Simulation summary

r2SCAN+rVV10 predicts that hexagonal UHBr₂ (#194) has a ΔE to next VB (same spin) of 0.00 eV.
r²SCAN predicts that tetragonal Pt₂AsO₆ (#136) has a wavelength at the reflectance minimum of 510 nm and a reflectance at the dip of 15 %.